DFT results

crystal	symmetry	method	remark	result
Mn₃GaVSe₈(011̄2) slab	R3m	DFT (r2SCAN)	on the MnSe2 side of (01−12), C next to Mn, H to Se	r2SCAN CH₄* dissociation barrier 1.98 eV; dissociative adsorption barrier of gas-phase CH₄ (r2SCAN) 1.925 eV; r2SCAN final-state (FS) energy of CH₄ split into neighbouring adsorbates 1.36 eV; TS energy for CH₄ bond scission calculated with the r2SCAN meta-GGA 1.92 eV
VSiO₃(110) slab	C2/c	DFT (r2SCAN)	on (110), next to V	r2SCAN CH₄* dissociation barrier 0.65 eV; dissociative adsorption barrier of gas-phase CH₄ (r2SCAN) 0.318 eV; TS energy for CH₄ bond scission calculated with the r2SCAN meta-GGA 0.32 eV
Li₄Co₃Ti₃Nb₂O₁₆(010) slab	Cm	DFT (r2SCAN)	on the second side of (010), C next to Co, H to Co and O	r2SCAN CH₄* dissociation barrier 1.30 eV; dissociative adsorption barrier of gas-phase CH₄ (r2SCAN) 1.085 eV; TS energy for CH₄ bond scission calculated with the r2SCAN meta-GGA 1.08 eV
chalcopyrite lithium gallium telluride(110) slab	-	DFT (r2SCAN)	on (110), C next to Ga, H to Ga and Te	r2SCAN CH₄* dissociation barrier 1.88 eV; dissociative adsorption barrier of gas-phase CH₄ (r2SCAN) 1.76 eV; TS energy for CH₄ bond scission calculated with the r2SCAN meta-GGA 1.76 eV